First-principles data

r²SCAN run on CuMgSe3Y (P21/m) finished: VB1–VB2 splitting = 0.22 eV
r²SCAN+rVV10 run on AuIn5Te8 (C2) finished: VB1–VB2 splitting = 0.04 eV